DFT results

formula & space group & theory & result \\
\hline
VSbSe$_4$ & C2/m & r2SCAN+rVV10 shifted to the HSE06 gap & n$_c$(589 nm) 1.92; b-axis refractive index at 589 nm 2.83; n(589 nm) for E ⊥ bc 2.94 \\
CsGaSiO$_4$ & P6$_3$ & r2SCAN shifted to the HSE06 gap & ordinary refractive index at 589 nm 1.64; n$_c$(589 nm) 1.62 \\
CrB$_6$H$_{16}$ & P$\bar{1}$ & r2SCAN+rVV10 shifted to the HSE06 gap & index of refraction at 589 nm along a principal axis tilted 28° from b 1.69; n(589 nm) at 25° from the a axis 1.74; refractive index at 589 nm at 26° to the c axis 1.77 \\
PbPu$_2$O$_6$ & C2/m & r2SCAN shifted to the HSE06 gap & refractive index at 589 nm at 23° to the c axis 2.00; b-axis refractive index at 589 nm 2.09; n(589 nm) at 59° from the a axis 2.39 \\
CsYZnBr$_6$ & P312 & r2SCAN+rVV10 shifted to the HSE06 gap & ordinary refractive index at 589 nm 1.81; n$_c$(589 nm) 1.79 \\
RbNa2SbO4 & I-42m & r2SCAN shifted to the HSE06 gap & ordinary refractive index at 589 nm 1.69; n$_c$(589 nm) 1.70 \\
C18H13Cl2NO3 & P-1 & r2SCAN+rVV10 shifted to the HSE06 gap & n(589 nm) at 35° from the a axis 1.62; index of refraction at 589 nm along a principal axis tilted 20° from b 1.96; refractive index at 589 nm at 38° to the c axis 2.12 \\
Cs$_2$B$_2$S$_3$O$_{13}$ & P2$_1$/c & r2SCAN shifted to the HSE06 gap & b-axis refractive index at 589 nm 1.56; n(589 nm) at 25° from the a axis 1.57; refractive index at 589 nm at 40° to the c axis 1.58 \\
Tl2HgSiF6 & C2/m & r2SCAN shifted to the HSE06 gap + SOC & refractive index at 589 nm normal to the ab plane 1.87; b-axis refractive index at 589 nm 2.02; refractive index n along [100] at λ = 589 nm 2.09 \\
BaSrMgAs2 & Cmc21 & r2SCAN+rVV10 shifted to the HSE06 gap & refractive index n along [100] at λ = 589 nm 3.29; b-axis refractive index at 589 nm 3.37; n$_c$(589 nm) 3.33 \\
K$_4$Sm$_3$BiS$_8$ & R$\bar{3}$m & r2SCAN+rVV10 shifted to the HSE06 gap & ordinary refractive index at 589 nm 2.47; n$_c$(589 nm) 2.28 \\
Rb$_2$K$_2$OCl$_2$ & I4/mmm & r2SCAN+rVV10 shifted to the HSE06 gap & ordinary refractive index at 589 nm 1.61; n$_c$(589 nm) 1.67 \\
C$_{20}$H$_{18}$N$_2$O$_2$S$_2$ & P$\bar{1}$ & r2SCAN+rVV10 shifted to the HSE06 gap & n(589 nm) at 45° from the a axis 2.10; n(589 nm) at 46° from the a axis 2.15; refractive index at 589 nm at 36° to the c axis 2.80 \\
ZnInON & Pmc21 & r2SCAN shifted to the HSE06 gap & refractive index n along [100] at λ = 589 nm 2.28; b-axis refractive index at 589 nm 2.38; n$_c$(589 nm) 2.54 \\
K2Na3SiP3 & Pnma & r2SCAN+rVV10 shifted to the HSE06 gap & refractive index n along [100] at λ = 589 nm 3.02; b-axis refractive index at 589 nm 2.23; n$_c$(589 nm) 2.90 \\
CsBi$_2$Br$_7$ & P$\bar{1}$ & r2SCAN+rVV10 shifted to the HSE06 gap & n(589 nm) at 21° from the a axis 2.26; refractive index (589 nm, nearly ⊥ ab plane) 2.28; index of refraction at 589 nm along a principal axis tilted 34° from b 2.29 \\
Li$_5$CrBr$_4$Cl$_4$ & Cmmm & r2SCAN+U shifted to the HSE06 gap & refractive index n along [100] at λ = 589 nm 1.94; b-axis refractive index at 589 nm 1.86; n$_c$(589 nm) 1.93 \\
SrBiF$_5$ & Pbcm & r2SCAN shifted to the HSE06 gap + SOC & refractive index n along [100] at λ = 589 nm 1.65; b-axis refractive index at 589 nm 1.64; n$_c$(589 nm) 1.69 \\
NaEuPO$_4$ & Cmcm & r2SCAN shifted to the HSE06 gap & refractive index n along [100] at λ = 589 nm 1.68; b-axis refractive index at 589 nm 1.68; n$_c$(589 nm) 1.83 \\
Al4C2SeS & I-4 & r2SCAN shifted to the HSE06 gap & ordinary refractive index at 589 nm 2.61; n$_c$(589 nm) 2.54 \\
NaBa$_4$P$_3$O & I4/mcm & r2SCAN+rVV10 shifted to the HSE06 gap & ordinary refractive index at 589 nm 2.88; n$_c$(589 nm) 3.04 \\
Tl$_3$NbSe$_2$S$_2$ & Fmm2 & r2SCAN shifted to the HSE06 gap + SOC & refractive index n along [100] at λ = 589 nm 3.17; b-axis refractive index at 589 nm 3.21; n$_c$(589 nm) 3.21 \\
Cs$_2$HPO$_4$·2H$_2$O & P2$_1$/c & r2SCAN shifted to the HSE06 gap & refractive index at 589 nm at 21° to the c axis 1.56; b-axis refractive index at 589 nm 1.57; n(589 nm) at 49° from the a axis 1.57 \\
LaGaO$_3$ & P4/mbm & r2SCAN shifted to the HSE06 gap & ordinary refractive index at 589 nm 2.11; n$_c$(589 nm) 2.15 \\
LiPaCSe & R$\bar{3}$m & r2SCAN shifted to the HSE06 gap & ordinary refractive index at 589 nm 3.76; n$_c$(589 nm) 3.33 \\
Gd$_3$BiRu$_4$O$_{14}$ & R$\bar{3}$m & r2SCAN shifted to the HSE06 gap & ordinary refractive index at 589 nm 2.40; n$_c$(589 nm) 2.60 \\
K$_3$ScP$_2$ & Ibam & r2SCAN+rVV10 shifted to the HSE06 gap & refractive index n along [100] at λ = 589 nm 2.56; b-axis refractive index at 589 nm 2.58; n$_c$(589 nm) 2.84 \\
C$_{12}$H$_8$N$_2$O$_6$U & Cc & r2SCAN+rVV10 shifted to the HSE06 gap & b-axis refractive index at 589 nm 1.69; refractive index at 589 nm at 35° to the c axis 1.88; n(589 nm) at 27° from the a axis 1.91 \\
Rb$_2$FePu$_3$O$_{12}$ & C2/m & r2SCAN shifted to the HSE06 gap & n(589 nm) at 8° from the a axis 2.52; refractive index (589 nm, nearly ⊥ ab plane) 2.60; b-axis refractive index at 589 nm 3.06 \\
Cd3GeO5 & P4/nmm & r2SCAN shifted to the HSE06 gap & ordinary refractive index at 589 nm 2.11; n$_c$(589 nm) 2.12 \\
CsGeBr2F & Cm & r2SCAN+rVV10 shifted to the HSE06 gap & refractive index at 589 nm normal to the ab plane 1.73; b-axis refractive index at 589 nm 2.38; refractive index n along [100] at λ = 589 nm 2.39 \\
BaPt(SO4)2 & C2/m & r2SCAN shifted to the HSE06 gap & refractive index at 589 nm nearly normal to the bc plane 1.63; b-axis refractive index at 589 nm 1.71; refractive index at 589 nm at 7° to the c axis 1.73 \\